Calculated properties

1. monoclinic ZrO$_2$ [P2$_1$/c], Al–Al complex (AlZr–AlZr), charge 0, atom: Al with 6 O at 1.84 to 2.20 Å, part of the defect: PBEsol ΔSCF on r²SCAN geometries (remark: such values missed their lab check, which had only other elements) Al 2p core-level shift with respect to Al_Zr in the -1 charge state -0.39 eV
2. Al$_2$O$_3$ (amorphous) on Ga$_2$O$_3$($\bar{2}$01) (β phase), Al atom (bonded to 2 F at 1.78 to 1.92 Å and 3 O at 1.78 to 1.83 Å; bonded to the added F; 0.6 Å into the amorphous Al2O3 from the interface) at an O vacancy with added 2 F (charge 0; 0.9 Å into the amorphous Al2O3 from the interface) in a stack: HSE06 ΔSCF (remark: atoms' shifts narrowly missed their lab check; one small model of the interface; the glass has partly ordered; the frozen core made Al's shifts 12% off in test molecules) ΔBE (Al 2p, same atom, with defect minus without) 0.47 eV
3. 2H-AlN, C–Ca complex (CN–CaAl), charge 0, atom: Al with 3 N at 1.86 to 1.88 Å and 1 C at 1.94 Å, 1.9 Å from the defect: PBEsol ΔSCF on r²SCAN geometries (remark: such values missed their lab check, which had only other elements) Al 2p core-electron binding energy shift (ΔCEBE) relative to the pristine lattice -0.31 eV
4. amorphous Al$_2$O$_3$ film on amorphous InGa$_3$Zn$_2$O$_8$, Al atom (bonded to 4 O at 1.71 to 1.86 Å; 1.9 Å from the defect's centre; 0.4 Å into the amorphous InGa3Zn2O8 from the interface) at N on O's site with added H (charge +6; 1.6 Å into the amorphous InGa3Zn2O8 from the interface) in a stack: HSE06 ΔSCF (remark: atoms' shifts narrowly missed their lab check; one small model of the interface; includes a wider rearrangement of the stack; an unsure alignment; the frozen core made Al's shifts 12% off in test molecules; includes this model's interface dipole) ΔBE(Al 2p) vs. the interior mean of defect-free amorphous Al$_2$O$_3$ 1.43 eV
5. amorphous Al$_2$O$_3$ film on amorphous SiO$_2$, Al atom (bonded to 4 O at 1.76 to 1.81 Å; 2.6 Å from the defect's centre; 3.3 Å into the amorphous Al2O3 from the interface) at an O vacancy (charge +2; 5.2 Å into the amorphous Al2O3 from the interface) in a stack: r²SCAN ΔSCF on HSE06 geometries (remark: atoms' shifts narrowly missed their lab check; one small model of the interface; includes a wider rearrangement of the stack; the frozen core made Al's shifts 12% off in test molecules) ΔBE (Al 2p, same atom, with defect minus without) 0.46 eV
6. cubic Y$_2$O$_3$ [Ia$\bar{3}$], Al–O complex ($\mathrm{Al_{Y}}$–$\mathrm{O_{i}}$), charge 0, on the Y site with 6 O at 2.25 to 2.33 Å, atom: Al with 5 O at 1.83 to 2.09 Å, part of the defect: HSE06 ΔSCF on r²SCAN geometries (remark: such values missed their lab check, which had only other elements) Al 2p core-level shift with respect to Al_Y in the 0 charge state 0.13 eV